formula  space group  functional  average volume per atom [Å^3/atom]
Al6 Cu1 Rh5  Immm, No. 71  PBEsol  13
Ag1 Ba1 Pd1 Sr1  C2, No. 5  HSE06  32